Computed values

r2SCAN gives O on N's site in a stack of monoclinic HfO2(001) between TaN(001) electrodes (in the electrode's outer plane at interface 1, at a site bonded to 5 Ta, 7.5×10¹³ per cm²) (remark: one site in one model) a minimum bond length at the O atom (O–Ta bond) of 2.11 Å.
r2SCAN predicts that an extra O atom at an interstitial site in a stack of amorphous Al2O3 between TaN(001) electrodes (2.9 Å inside the electrode from interface 1, 8.0×10¹³ per cm²) (remark: one site in one model; the defect moves or rebonds away from this site) has a minimum bond length at the O atom (O–Ta bond) of 2 Å and a net Bader charge of the O atom of -1.34 e.